First-principles data

Formula & Case & Method & Remark & Result \\
\hline
bare (0001) surface of α-quartz SiO$_2$, capped by siloxane (Si–O–Si) bridges & etch step (*O)2SiF2 + HCl(g) → (*O)SiClF2 + *OH (HCl breaking the Si-O back bond; once the site has reacted with 2 HF), 1.44 nm² supercell & r²SCAN+rVV10 & not checked against measurements & adsorption energy before reaction (negative if bound) -0.24 eV; reaction energy (from the separated reactants to the product) 0.16 eV; reaction energy (from the separated reactants to the product, at the best site found) -0.08 eV \\
fluorine-terminated silicon (110) with one Si-F bond per top-layer atom & etch step F2(g) → F (on the site's own Si and its neighbour Si) + F (on the site's own Si), with the surface's Si-Si parted (the first reaction of F2 near the Si-Si back bond of (*Si)(*SiF)SiF2; once the site has reacted with 1 F2), 1.25 nm² supercell & r²SCAN+rVV10 & not checked against measurements & adsorption energy before reaction (negative if bound) -0.17 eV; reaction energy (from the separated reactants to the product) -7.20 eV \\
β-Si$_3$N$_4$(0001) (NH$_2$: 6.0/nm², NH: 6.0/nm²) & reaction N-SiH(NH2)2* + NH3 → N-Si(NH2)3* + H2 (co-reactant's ligand exchange; following N-H* + SiH2Cl2 → N-SiH2Cl* + HCl and then N-SiH2Cl* + NH3 → N-SiH2(NH2)* + HCl and then N-SiH2(NH2)* + NH3 → N-SiH(NH2)2* + H2; the grafted Si is bonded to one NH of the surface), 1.50 nm² surface cell & RPBE//r²SCAN+rVV10 & not checked against measurements & adsorption energy before reaction (negative if bound) 0.01 eV; reaction energy (from the separated reactants to the separated products) -0.23 eV; reaction energy (from the separated reactants to the separated products, at the best site found) -0.24 eV; reaction energy (from the separated reactants to the adsorbed products, before desorption) -0.22 eV; desorption energy of the gaseous product 0.00 eV \\
hydrogen-terminated germanium (110) with one Ge-H bond per top-layer atom & etch step (*Ge)(*GeH)2GeH + HBr(g) → (*GeH)2GeHBr + *GeH (HBr breaking the Ge-Ge back bond), 1.36 nm² supercell & HSE06-D3(BJ)//r²SCAN+rVV10 with a ωB97M-V cluster correction & not checked against measurements & adsorption energy before reaction (negative if bound) -0.14 eV; reaction energy (from the separated reactants to the product) -0.24 eV \\
H-covered Si$_{0.5}$Ge$_{0.5}$(100) surface (2×1, 1 H on each dimer atom) & etch step (*Si)Ge(OH)3 + H2O(g) → *SiH + Ge(OH)4(g) (H2O breaking the last Ge-Si back bond; once the site has reacted with 2 H2O), Ge site with initial Ge-O bond lengths of 1.78, 1.79 and 1.80 Å and Ge-Si of 2.39 Å, cleavage of the 2.39 Å bond, 1.22 nm² surface cell & HSE06-D3(BJ)//r²SCAN+rVV10 with a ωB97M-V cluster correction & not checked against measurements; one random arrangement of the alloy & adsorption energy before reaction (negative if bound) -0.43 eV \\
α phase of the clean GaAs(001)-c(4×4) surface & reaction H2O(g) → OH* + H* (dissociative adsorption; OH goes to the Ga atom and H to the As atom) at the two atoms of one dimer (bare Ga and bare As), dimer in the middle position of its block, in-plane cell area 1.28 nm² & HSE06-D3(BJ)//r²SCAN+rVV10 & not checked against measurements & adsorption energy before reaction (negative if bound) -0.68 eV; reaction energy (from the separated reactants to the product) -0.26 eV \\
pristine amorphous Al$_2$O$_3$ surface & ligand transfer O* + TiF4 → O-TiF3* + F*, which hands F to a top Al atom (originally bonded to 3 O), surface unit cell of 1.11 nm² & RPBE//r²SCAN+rVV10 & not checked against measurements; one patch of a glass that a learned potential made & adsorption energy before reaction (negative if bound) -1.40 eV \\